Simulation summary

Q: What does r²SCAN ΔSCF on r²SCAN+rVV10 geometries give for a surface Pt atom (bonded to 9 Pt, and to Ru of the adsorbate; 0.1 Å above the adsorbate-free surface's top heavy atom; one of 2 alike) beside the adsorbed product of the step RuCp2 → Ru(C5H5)* + C5H5* on uncovered (111) face of platinum (coverage 0.94 per nm²) (remark: its lab check passed, but had no case like this; the program warned about the relaxation's electronic state; the product may have lower forms)?
A: The core-level Pt 4f7/2 binding energy (from the Fermi level, calibrated to one measured line) is 70.73 eV, the core-level Pt 4f7/2 binding-energy shift (relative to the substrate's own line) is -0.33 eV, the initial-state part of the Pt 4f7/2 shift (relative to the substrate's own line) is -0.49 eV and the final-state (screening) part of the Pt 4f7/2 shift (relative to the substrate's own line) is 0.16 eV.

Q: What does RPBE ΔSCF on r²SCAN+rVV10 geometries give for a Pt atom (bonded to 5 C, and to O of the surface) of intact adsorbed Pt(MeCp)Me3 on Ru(0001) surface with a 1/4 ML p(2×2) oxygen adlayer in hcp hollow sites (coverage 0.99 per nm²) (remark: its lab check passed, but had no case like this; partly dissociated, with a bond stretched by over 18%; its calibration, in a metal, may not carry over; less sure for a transition metal in a compound)?
A: The core-level Pt 4f7/2 binding energy (from the Fermi level, calibrated to one measured line) is 72.88 eV.